Simulation summary

Task: estimate the r2SCAN result for NaCuO (space group I4/mmm) (300 K).
Answer: 50% quantile of the κ$_{L}$-weighted phonon frequency distribution 57 cm-1 and 90% quantile of the κ$_{L}$-weighted phonon frequency distribution 160 cm-1

Q: What does r2SCAN+rVV10 give for BaSiS$_{3}$ (space group C2/c) (600 K)?
A: The 50% quantile of the κ$_{L}$-weighted phonon frequency distribution is 26 cm-1 and the 90% quantile of the κ$_{L}$-weighted phonon frequency distribution is 53 cm-1.

Task: estimate the r2SCAN+rVV10 result for SnTeSe$_{4}$ (space group C2/m) (600 K).
Answer: 50% quantile of the κ$_{L}$-weighted phonon frequency distribution 36 cm-1 and 90% quantile of the κ$_{L}$-weighted phonon frequency distribution 99 cm-1

Task: estimate the r2SCAN result for Ru$_{7}$B$_{3}$ (space group P6$_{3}$mc) (300 K).
Answer: 50% quantile of the κ$_{L}$-weighted phonon frequency distribution 75 cm-1 and 90% quantile of the κ$_{L}$-weighted phonon frequency distribution 167 cm-1

Q: What does r2SCAN give for Ca2Si (space group Fm-3m) (at 600 K)?
A: The 50% quantile of the κ$_{L}$-weighted phonon frequency distribution is 89 cm-1 and the 90% quantile of the κ$_{L}$-weighted phonon frequency distribution is 170 cm-1.

Q: What does r2SCAN give for InAlMoO$_{6}$ (space group P4$_{2}$nm) (300 K)?
A: The 50% quantile of the κ$_{L}$-weighted phonon frequency distribution is 79 cm-1 and the 90% quantile of the κ$_{L}$-weighted phonon frequency distribution is 197 cm-1.

Q: What does r2SCAN+rVV10 give for Lu2Se3 (space group Fddd) (at 300 K)?
A: The 50% quantile of the κ$_{L}$-weighted phonon frequency distribution is 34 cm-1 and the 90% quantile of the κ$_{L}$-weighted phonon frequency distribution is 74 cm-1.

Q: What does r2SCAN give for Ba$_{4}$Zr$_{3}$O$_{10}$ (space group I4/mmm) (300 K)?
A: The 50% quantile of the κ$_{L}$-weighted phonon frequency distribution is 102 cm-1 and the 90% quantile of the κ$_{L}$-weighted phonon frequency distribution is 305 cm-1.